First-principles data

## amorphous InGaZnO4 of low density (5.24 g/cm³), O atom (bonded to 2 In, 1 Ga and 1 Zn; 2.84 Å from the defect) at interstitial H (charge +1; as a hydroxyl; nearest metals Zn at 2.5 Å, Zn at 2.5 Å, In at 2.8 Å, In at 2.8 Å and Ga at 2.9 Å)
DFT (r2SCAN) results
remark: not checked against measurements; a learned potential made the glass; includes a lasting rearrangement of the glass; without the cell's charged background, about 0.2 eV higher per unit of positive charge; with the core hole its sign may differ
O 1s BE shift (initial state only) vs. mean O BE of the defect-free film: 0.45 eV
initial-state contribution to the O 1s binding energy shift, referenced to the same atom with no defect present: 0.02 eV